* In<sub>4</sub>GaPSb<sub>4</sub> [Imm2]: N12 volume 31.4 Å³ per atom
* Ta<sub>5</sub>Cr<sub>4</sub>Ni [P4/mmm]: PET-OMat-S (machine-learned potential) shear modulus (Hill average) 61.48 GPa, Young's modulus (Hill average) 168.0 GPa, elastic constant C11 327.5 GPa, elastic constant C12 152.8 GPa, elastic constant C13 152.1 GPa, elastic constant C33 320.1 GPa
* Hf<sub>3</sub>ZnO [Cmcm]: PET-OMat-S (machine-learned potential) volume 16.3 Å³ per atom
* Ba<sub>4</sub>SnGe<sub>3</sub>O<sub>12</sub> [P1], +2% biaxial strain in (001), no Poisson relaxation: HSE06 computed smallest direct gap 4.740 eV, mean in-plane stress, positive in tension 2.121 GPa
* Hf<sub>4</sub>Ru<sub>3</sub>Zn [P4/mmm]: vdW-DF-cx density of states within about 0.2 eV of the Fermi level 0.275 states/eV per atom
* Ba<sub>4</sub>SSe<sub>3</sub> [R-3m]: r²SCAN lattice constant a 4.658 Å, lattice constant c 45.66 Å, density 4.751 g/cm³, mean distance to the nearest neighbour 3.286 Å
* CdSn<sub>5</sub>O<sub>6</sub>, 2D sheet: HSE06 (remark: doubtful: this k-mesh is coarse for a metal) ionization potential 5.31 eV
* Na<sub>2</sub>AgTl<sub>3</sub>S<sub>6</sub> [C2/m]: r²SCAN volume 21.7 Å³ per atom
* Sc3YN2 [P63/mmc]: TM density of states within about 0.4 eV of the Fermi level 0.739 states/eV per atom
* Zr2AlO [P63/mmc]: PBEsol+U volume 15.7 Å³ per atom
* CaIn<sub>5</sub>O<sub>8</sub> [F-43m]: r²SCAN computed band gap 0.00 eV
* Co<sub>5</sub>Ir [P4/mmm]: PBEsol+SOC density of states within about 0.2 eV of the Fermi level 1.310 states/eV per atom, largest spin moment on one atom 1.656 μB, largest orbital moment on one atom, in size 0.065 μB
* Mg<sub>4</sub>SSe<sub>2</sub>Te [Fmm2]: N12 onset of strong absorption (10 per μm) 3.795 eV, reflectance at 589 nm 17.32 %, refractive index at 589 nm 2.425, extinction coefficient at 589 nm 0.000, refractive index at 193 nm 2.216, extinction coefficient at 193 nm 1.835
* V<sub>12</sub>GeAs<sub>3</sub> [Fm-3]: PBEsol+DMFT largest lasting moment of a d shell in the paramagnet 0.168 μB, largest instantaneous moment of a d shell 1.865 μB, mass enhancement of the quasiparticles 1.275
* CdGeI<sub>4</sub> [C2/m], pressurized to 6 GPa: HSE06 computed smallest direct gap 2.542 eV
* Ca<sub>2</sub>Pd<sub>2</sub>Sn<sub>3</sub>Pb [Cm]: r²SCAN density 7.463 g/cm³, mean distance to the nearest neighbour 2.865 Å, lattice constant a 11.27 Å, lattice constant b 4.480 Å, lattice constant c 7.544 Å, β of the conventional cell 90.25 °
* Hf<sub>6</sub>CuGa<sub>2</sub> [P-62m], pressurized to 8 GPa: TPSS density of states within about 0.2 eV of the Fermi level 0.905 states/eV per atom
* CoPt<sub>7</sub> [Fm-3m], +2% biaxial strain in (001), no Poisson relaxation: PBEsol (remark: doubtful) density of states within about 0.2 eV of the Fermi level 1.533 states/eV per atom
* TiV<sub>2</sub>CN<sub>2</sub> [I4/mmm]: PBEsol density 5.918 g/cm³, mean distance to the nearest neighbour 2.039 Å, lattice constant a 2.939 Å, lattice constant c 12.33 Å, mean distance from the Ti site to its 6 nearest neighbours 2.081 Å
* Ca<sub>3</sub>Mg<sub>6</sub>Sb<sub>2</sub>PAs<sub>3</sub> [P31m]: BEEF-vdW mean electron mass 0.37 electron masses
* Sc<sub>2</sub>GaF<sub>9</sub> [P-3m1], uniaxial strain ε = -2.4% along [0001]: HSE06 (remark: doubtful: two programs disagree under PBEsol) mean electron mass 4.03 electron masses
* ZrTa<sub>2</sub>Fe<sub>3</sub> [P4/mmm], magnetic moments reversed on every other (110) plane: r²SCAN net moment 0.00 μB per atom
* In<sub>3</sub>Al<sub>2</sub>As<sub>2</sub>Sb<sub>3</sub> [R3m]: r²SCAN lattice constant a 4.384 Å, lattice constant c 54.20 Å, density 5.045 g/cm³, mean distance to the nearest neighbour 2.662 Å
* VGe<sub>2</sub> [Fddd]: r²SCAN energy of formation -0.10 eV per atom